[DD-PBE0 on HSE06 geometries] wurtzite GaN (space group P63mc), vacancy of Ga next to a vacancy of N, charge +3, spin 3/2, about Cs symmetry, nucleus: Ga with 4 N at 1.94 to 1.95 Å, 3.51 Å from the atom with the most spin, mean of 2 alike (remark: a state with opposed spins is lower; the ground state is unsure): net spin on the atom (in its Voronoi cell) = -0.002 electrons
[HSE] monoclinic HfO2, Ni interstitial defect, charge -1, spin 1/2, about C1 symmetry, nucleus: Hf with 7 O at 2.10 to 2.26 Å and 1 Ni at 2.71 Å, 2.71 Å from the atom with the most spin (remark: this charge is never the stable one): net spin on the atom (in its Voronoi cell) = 0.012 electrons, net d spin on the atom (in its PAW sphere) = 0.014 electrons
[HSE] GaP, vacancy–vacancy complex (V_Ga–V_P), charge -3, spin 1/2, about Cs symmetry, nucleus: Ga with 3 P at 2.39 to 2.41 Å, with the most spin: net spin on the atom (in its Voronoi cell) = 0.416 electrons, net s spin on the atom (in its PAW sphere) = 0.151 electrons, net p spin on the atom (in its PAW sphere) = 0.182 electrons, net d spin on the atom (in its PAW sphere) = -0.002 electrons
[DD-PBE0 on HSE06 geometries] diamond cubic Si (space group Fd-3m), Au on Si's site next to interstitial F, charge 0, spin 1, about Cs symmetry, nucleus: Au with 5 Si at 2.41 to 2.96 Å and 1 F at 2.50 Å, part of the defect, 2.41 Å from the atom with the most spin (remark: the ground state is unsure): net spin on the atom (in its Voronoi cell) = 0.251 electrons
[r2SCAN on HSE06 geometries] α-quartz SiO2 (space group P3221), C on Si's site next to C on Si's site, charge +1, spin 1/2, about C1 symmetry, nucleus: Si with 4 O at 1.61 Å, 4.11 Å from the atom with the most spin: net spin on the atom (in its Voronoi cell) = 0.001 electrons
[HSE] 4H-SiC (space group P6_3mc), B–O complex (B_Si–O_C), 4H polytype, charge 0, spin 1/2, on the hexagonal site of C and the quasi-cubic site of Si, about Cs symmetry, nucleus: Si with 4 C at 1.88 to 1.90 Å, 3.06 Å from the atom with the most spin, mean of 2 alike: net spin on the atom (in its Voronoi cell) = 0.022 electrons, net s spin on the atom (in its PAW sphere) = 0.004 electrons, net p spin on the atom (in its PAW sphere) = 0.006 electrons, net d spin on the atom (in its PAW sphere) = 0.002 electrons
[DD-PBE0 on HSE06 geometries] hafnon (HfSiO4), Ge dopant on a Hf site, charge -1, spin 1/2, about C2v symmetry, nucleus: Hf with 8 O at 2.10 to 2.26 Å, 6.59 Å from the atom with the most spin, mean of 4 alike (remark: this charge is never the stable one): net spin on the atom (in its Voronoi cell) = 0.001 electrons
[r2SCAN on HSE06 geometries] C (space group Fd-3m), vacancy of C next to a vacancy of C, charge 0, spin 1, about C2 symmetry, nucleus: C with 3 C at 1.49 to 1.51 Å, with the most spin, mean of 2 alike (remark: the ground state is unsure; may be spin-contaminated): net spin on the atom (in its Voronoi cell) = 0.581 electrons